Simulation summary

With r²SCAN, we obtain for migration of the He interstitial in TiSi [Pnma] (top of the minimum-energy path for diffusion along [010], 2 Ti and 2 Si in the coordination shell of He) a shortest He-Ti interatomic distance of 1.77 angstrom, a shortest He-Si interatomic distance of 2.19 angstrom, a shortest distance from He to any Ti site of the undistorted host lattice of 1.60 angstrom and a helium hopping distance of 1.81 angstrom.